DFT results

At the harmonic transition-state theory on rev-vdW-DF2 level, the dissociation of SiIOCH(CH2N(CH3)2)(CH3)* into dmap* and SiI* on the Si-terminated NiSi2(111) surface (dmap: 1-dimethylamino-2-propoxide) (remark: this method missed its lab check on barriers) shows a log10 of the forward rate coefficient in s⁻¹ at 200 °C of 10.1, a log10 of the forward rate coefficient in s⁻¹ at 300 °C of 10.6, a log10 of the forward rate coefficient in s⁻¹ at 400 °C of 10.9 and a lg(k_rev/s⁻¹) at 300 °C, site-normalised, unit coverages of 7.2.